a C dangling bond (backed by three C, a C on a Si site of the top layer) near the interface of SiO2 on the polar faces of 4H-SiC (model 4) (0.9 Å into the 4H-SiC from interface 1, the Si face, (0001), of 4H-SiC against SiO2, total charge 0, reaction: C• + HCl → C-Cl + H) was studied in HSE06 hybrid DFT (remark: one path at one site in one model; not checked against measurements), where its forward barrier equals 1.42 eV, its reverse barrier equals 0.25 eV and its reaction energy (final less initial state) equals 1.17 eV.
Within r2SCAN meta-GGA, a near-interface Si dangling bond with three O neighbours in SiO₂/Si(001) (model 3) (3.6 Å into the amorphous SiO2 from interface 2, total charge 0, reaction: Si• + HCl → Si-Cl + H) (remark: one path at one site in one model; the released atom ends up bonded, not free; not checked against measurements) is found to have a forward barrier of 0.40 eV.